{"compound": "O vacancy with extra NH, near the a-HfO₂/a-InGaZn₄O₇ interface", "system": "0.6 Å into the amorphous InGaZn4O7 from interface 1", "method": "HISS", "remark": "one site in one model; a nearby site is lower; a lower state of another sort isn't counted; includes a wider rearrangement of the stack; a lower structure may be missing; the passivant doesn't stay bonded at the defect; an unsure charge correction; its depth differs with its charge; not checked against measurements", "passivation reaction energy (exothermic negative), chemical potentials from N₂ and H₂ molecules, Fermi level at midgap of amorphous InGaZn₄O₇ [eV]": -2.18, "passivation reaction energy (negative if exothermic) from NH₃, releasing H₂, Fermi level at mid-gap of amorphous InGaZn₄O₇ [eV]": -0.95}
{"compound": "Si dangling bond (backed by two N and one O) with an added NH₂ near the Si₄O₅N₂/Si(001) interface", "system": "4.1 Å into the amorphous Si4O5N2 from interface 1", "method": "HSE06", "remark": "one site in one model; the site was built around H, so may be tight; a lower structure may be missing; the passivant also bonds to other atoms; not checked against measurements", "ΔE of passivation with N₂ and H₂ molecular references at EF = E_midgap(Si), negative = exothermic [eV]": -1.29, "NH₃ passivation energy E_pass with 1/2 H₂ evolved (EF = Ev + Eg/2 of Si, exothermic if negative) [eV]": -0.18}
{"compound": "O vacancy with added NH near the interface of Al2O3 on As-terminated In0.5Ga0.5As(001)", "system": "1.0 Å into the amorphous Al2O3 from interface 1, the upper As-terminated (001) face of In0.5Ga0.5As against Al2O3", "method": "r2SCAN", "remark": "one site in one model; includes a wider rearrangement of the stack; not checked against measurements", "energy of the passivation reaction with N₂ and H₂ molecules as atom reservoirs, Fermi level at the mid-gap of In₀.₅Ga₀.₅As, exothermic < 0 [eV]": -2.22, "passivation reaction energy (negative if exothermic) from NH3, releasing H2 (Fermi level at mid-gap of In0.5Ga0.5As) [eV]": -1.23}